DFT results

| Crystal | Space group | System | Theory | Remark | Result |
|---|---|---|---|---|---|
| B2 Ir1 Mo2 | P4/mbm | 193Ir Mössbauer parameters | r²SCAN | - | quadrupolar splitting for Ir 0.79 mm/s; EFG Vzz (Ir) 5.09 ×10²¹ V/m²; Ir quadrupolar asymmetry parameter ηQ 0.00 |
| Ni6Rh5Cu | Cmmm | - | r²SCAN+SOC | - | anisotropy constant K 1.92 MJ/m³; anisotropy energy E_ani 0.16 meV per magnetic atom; magnetic anisotropy field HK 6.0 T; magnetic hardness parameter κ 1.94; theoretical maximum energy product 127 kJ/m³ |
| Au1 Ba4 Sr1 | P21/m | - | r²SCAN | - | EFG Vzz (Au) -14.2 ×10²¹ V/m²; Au quadrupolar asymmetry parameter ηQ 0.67 |
| Au1 Nb4 Ta3 | Pmmm | 197Au Mössbauer parameters | r²SCAN | - | quadrupolar splitting for Au 1.76 mm/s; EFG Vzz (Au) 15.9 ×10²¹ V/m²; Au quadrupolar asymmetry parameter ηQ 0.49 |
| B-terminated YB2(0001)–TiN(001) interface | - | - | r²SCAN+rVV10 | this method failed its lab check | separation work 3.46 J/m2; work of adhesion (capped at twice the metal surface energy) 3.09 J/m2; wetting angle 0 degrees |
| La6 N1 P2 | P21/c | - | r²SCAN+rVV10 | - | P quadrupolar asymmetry parameter ηQ 0.10; EFG Vzz (N) 1.54 ×10²¹ V/m²; N quadrupolar asymmetry parameter ηQ 0.21; abs(CQ) for N 0.760 MHz; highest N NQR frequency 0.610 MHz |
| Nb4B3C2 | Cmcm | - | r²SCAN | - | energy of the lowest plasmon mode 22.90 eV; spectral width of the indefinite-permittivity range 0.00 eV |
| Ba1 Ga2 Ge2 O8 | P21/c | Sb_Ge defect, 4e site (0.44, 0.7, 0.07) | r²SCAN with HSE06 band edges | - | classical hole capture barrier (q = 0) 0.52 eV |
| Ag1 Br1 Cl6 Ru1 | P1 | - | r²SCAN+rVV10 shifted to the HSE06 gap | - | refractive index n (λ = 589 nm) 1.36 |
| Cu1 Er1 S2 | Pnma | - | r²SCAN | - | h⁺ polaron eff. mass 1.2 m₀ |
| Au1 Cu2 Sr8 | C2/m | 197Au Mössbauer parameters | r²SCAN | - | quadrupolar splitting for Au -0.21 mm/s; EFG Vzz (Au) -1.82 ×10²¹ V/m²; Au quadrupolar asymmetry parameter ηQ 0.86 |
| I-42d CdSnP2(100) on I-42d ZnSnAs2(100), fit 2 | - | - | r²SCAN+rVV10 with dielectric-dependent hybrid r²SCAN band edges | not checked against measurements | valence band lineup (CdSnP2 measured from ZnSnAs2) -0.46 eV; conduction band lineup (CdSnP2 measured from ZnSnAs2) 0.20 eV |